Simulation summary

1. near-interfacial V_O in an amorphous HfO2/In2O3 bilayer, both layers amorphous, 2.0 Å from interface 1 on the amorphous HfO2 side: HSE06 (remark: one site in one model; shallow levels aren't counted; a lower structure may be missing) q for E_VBM ≤ EF ≤ E_CBM in a-In2O3 2 e